Computed values

(1,3-cyclohexadiene)(methylcyclopentadienyl)iridium adsorbed on bare Ir(111), molecular adsorption, coverage 0.98 nm⁻² by vdW-DF2 (remark: partly dissociated, with a bond stretched by over 18%) → min d(Ir–Ir) (adsorbate–substrate) 2.66 Å